Computed values

With LC-ωPBE-D3(BJ)/SMD//B3LYP-D4, we obtain for Si–N bond scission by aqueous HF in the presence of H3O⁺ for the SiH(NH2)2–NHSiH3 cluster model of H-rich SiN_x or polysilazane (associative route in 1 M pre-associated etchant with 3 extra explicit solvent waters) (remark: this method missed its lab check; the change with temperature is unreliable; probably overstates the barrier, as another protonated group would leave first; ωB97M-V's Si-N barriers are far below those from measured etch rates) a lg(k/s⁻¹) per bond from Eyring theory at 80 °C and c(preassociated etchant) = 1 mol/L of 9.1.